When TiGeO4 [No. 65] is calculated with r2SCAN, the static relative permittivity is 56.1. We ran r²SCAN and r²SCAN+rVV10 on 4H-SnSe2 and found that its static relative permittivity is 16.3. Measurements on SnSe2 (P-3m1) find a static permittivity of 10 (along c, infrared reflectivity). We ran r²SCAN and r²SCAN+rVV10 on Sr2CaSb2 [No. 164] and found that its static relative permittivity is 15.7. When BaIn2Te4 [No. 125] is calculated with r²SCAN and r²SCAN+rVV10, the static relative permittivity is 11.3. When Cs4Sb2O5 [No. 8] is calculated with r²SCAN and r²SCAN+rVV10, the static relative permittivity is 9.2. We ran r²SCAN and r²SCAN+rVV10 on Bi2Se2S [No. 62] and found that its static relative permittivity is 68.6. When Li2O [No. 136] is calculated with r2SCAN, the static relative permittivity is 7.1. As measured, Li2O (Fm-3m) has a static permittivity of 6 (at 7-15 GHz, before irradiation, microwave cavity perturbation). We ran r2SCAN on ordered Sn0.25Ge0.5Si0.25 [No. 122] and found that its static relative permittivity is 16.5.